Calculated properties

ordered Cd$_{0.25}$Zn$_{0.75}$S$_{0.75}$Te$_{0.25}$ in P3m1 (uniaxially strained by +1.5% along [1$\bar{1}$00]) was studied in PET-MAD-S 1.6 (machine-learned potential), where its cell volume per atom equals 23.3 Å³ per atom. Within AK13, ordered Sr$_{2}$Si$_{0.5}$Ge$_{0.5}$O$_{4}$ in F222 is found to have an ε$_{∞}$ (isotropic average) of 2.773 and a directionally averaged long-wavelength refractive index of 1.665.